| Compound | Symmetry | Functional | Result |
|---|---|---|---|
| NaO6TeV | P-31c | r²SCAN | magnitude of C_Q(V) 1.13 MHz; V NQR frequency ν_NQR (highest line) 0.241 MHz; principal component of the electric field gradient at the tellurium site 1.68 ×10²¹ V/m²; asymmetry parameter η of the Te EFG tensor 0.00; principal component of the electric field gradient at the oxygen site 7.98 ×10²¹ V/m²; asymmetry parameter η of the O EFG tensor 0.35 |
| CsCu2RbSe2 | P2_1/m | r2SCAN+rVV10 | magnitude of C_Q(Rb) 10.1 MHz; Rb NQR frequency ν_NQR (highest line) 5.03 MHz; principal component of the electric field gradient at the copper site -8.36 ×10²¹ V/m²; asymmetry parameter η of the Cu EFG tensor 0.11; magnitude of C_Q(Cu) 44.5 MHz; Cu NQR frequency ν_NQR (highest line) 22.3 MHz |
| Al4AuCoNi2 | R-3m | r²SCAN | magnitude of C_Q(Ni) 3.94 MHz; Ni NQR frequency ν_NQR (highest line) 1.97 MHz |
| BiHf2Zr | P2_1/m | r²SCAN | magnitude of C_Q(Bi) 37.1 MHz; Bi NQR frequency ν_NQR (highest line) 6.11 MHz |
| CaLaO4Sr2 | P2/m | r²SCAN | magnitude of C_Q(La) 32.5 MHz; La NQR frequency ν_NQR (highest line) 6.68 MHz |
| NNi2Y6 | P2_1/c | r²SCAN | magnitude of C_Q(N) 0.317 MHz; N NQR frequency ν_NQR (highest line) 0.259 MHz |
| As4GeY5 | I4/m | r²SCAN | magnitude of C_Q(As) 4.21 MHz; As NQR frequency ν_NQR (highest line) 2.36 MHz |
| BaMg2Sr | P4/mmm | r²SCAN | magnitude of C_Q(Sr) 3.19 MHz; Sr NQR frequency ν_NQR (highest line) 0.531 MHz; principal component of the electric field gradient at the magnesium site 0.27 ×10²¹ V/m²; asymmetry parameter η of the Mg EFG tensor 0.95; magnitude of C_Q(Mg) 1.32 MHz; Mg NQR frequency ν_NQR (highest line) 0.352 MHz |